Calculated properties

Compound; Space group; Functional; Lowest optical phonon frequency at Γ (imaginary shown as negative) [cm⁻¹]
orthorhombic C2Nb2Zr; Immm; HSE06; 174.3
triclinic C2H8Cl2N4Te2Zn; P-1; MACE-MPA-0+D3(BJ) (machine-learned potential); 25.17